BeZnSe2 (space group P-4m2) by LDA => static k value 8.9
CdAl4As4Te (space group R3m, #160) by r²SCAN => ΔHf -0.56 eV atom⁻¹